DFT results

dried a-SiO$_2$ with strained, exposed Si sites and 1.4 free OH/nm², reaction BCl3 → BCl2* + Cl* (opening one of the surface's Si-O bonds), 1.45 nm² supercell / optB88-vdW//r²SCAN+rVV10 (remark: r2SCAN+rVV10 missed its lab check on barriers; one patch of a glass that a learned potential made; the slab has a lower form) / transition-state energy relative to the adsorbed state 0.26 eV / apparent barrier (transition state vs. separated reactants) -0.35 eV